Computed values

r2SCAN on r2SCAN+rVV10 geometries gives an F atom (in F5W; bonded to W) of the adsorbed product of the step O-H* + WF6 → O-WF5* + HF on (010)-oriented β-Ga₂O₃ with a hydroxylated surface (terminal OH: 5.8 × 10¹⁴ cm⁻², bridging OH: 5.8 × 10¹⁴ cm⁻²) (coverage = 0.73/nm2) (remark: the product may have lower forms) an atoms-in-molecules (AIM) charge on F in the ground state of -0.63 e.
r2SCAN on r2SCAN+rVV10 geometries predicts that an F atom (bonded to C; one of 2 alike) of intact adsorbed CF2 on Al₂O₃ (amorphous, 7.2 surface F per nm²) (coverage = 0.90/nm2) (remark: one small patch, and a learned potential made the glass; the surface is metastable, as it has a lower form; at best metastable, as a reacted form is lower; less sure, as electrons probably drifted into a level that the hole pulls down) has a QTAIM charge of F in the presence of the core hole, including the hole's charge of 0.07 e and a gain in QTAIM electron population of the adsorbate due to the core hole (exaggerates the charge transfer) of 0.44.
r2SCAN on r2SCAN+rVV10 geometries gives a surface F atom (bonded to Ti of the adsorbate; 0.4 Å above the adsorbate-free surface's top heavy atom) beside reacted Ti(NMe2)4 (split into C6H18FN3Ti (with F from the slab, with no bond to the surface) and C2H6N (on Si)) on F-terminated Si(100)-(2×1) (one F per dimer atom) (coverage = 0.85/nm2) (remark: other products may be lower) an atoms-in-molecules (AIM) charge on F in the ground state of -0.76 e and a QTAIM charge of F in the presence of the core hole, including the hole's charge of -0.02 e.
r2SCAN on r2SCAN+rVV10 geometries gives an F atom (in F5Mo; bonded to Mo, and to In of the surface) of reacted MoF6 (split into F5MoO (with O from the slab, on In) and F (on In)) on hydroxyl-terminated bixbyite In₂O₃(111) with 3.4 bridging OH groups per square nanometer (coverage = 0.56/nm2) (remark: other products may be lower) an atoms-in-molecules (AIM) charge on F in the ground state of -0.75 e, a QTAIM charge of F in the presence of the core hole, including the hole's charge of -0.02 e and a gain in QTAIM electron population of the adsorbate due to the core hole (exaggerates the charge transfer) of 0.30.
r2SCAN on r2SCAN+rVV10 geometries predicts that an F atom (bonded to Si, and to Hf of the surface) of intact adsorbed SiF4 on hydroxyl-covered monoclinic HfO₂(001) with a bridging OH density of 7.6 × 10¹⁴ cm⁻² (coverage = 0.95/nm2) has an atoms-in-molecules (AIM) charge on F in the ground state of -0.81 e, a QTAIM charge of F in the presence of the core hole, including the hole's charge of -0.04 e and a gain in QTAIM electron population of the adsorbate due to the core hole (exaggerates the charge transfer) of 0.17.